Calculated properties

* near-interface N vacancy in HfO2/GaN(0001), 1.5 Å into the GaN from interface 1, the Ga face, (0001), of GaN against HfO2, total charge +1, reaction: the N vacancy + H2 → 2 H on its cations: HSE06 (remark: one path at one site in one model; the start was held apart, and is no minimum; may include a change elsewhere in the stack; the path dips below its end; not checked against measurements) energy of reaction (final minus initial state) -1.94 eV